Calculated properties

LuPd₂Au₂ in No. 12; HISS (remark: doubtful: it includes the strain energy of another functional's geometry); mixing energy relative to LuPd₄ and LuAu₄ in the I4/m structure: -38.05 meV per atom